When BaSrRuO4 in I4mm, no. 107 ((001) in-plane biaxial strain of -1.5%) is calculated with PBEsol, the strain component in the direction normal to (001) is 1.017 %.
When SnGeSe4 in I-4 (-0.75% biaxial strain in the (001) plane) is calculated with PBE, the strain component in the direction normal to (001) is 0.775 %.
When Cd2HgS3 in I-4m2, no. 119 ((001) in-plane biaxial strain of +2%) is calculated with r2SCAN, the strain component in the direction normal to (001) is -3.143 %.
We ran PBEsol on CoSn2 in I4/mcm, no. 140 ((001) in-plane biaxial strain of +1.5%) and found that its strain component in the direction normal to (001) is -0.878 %.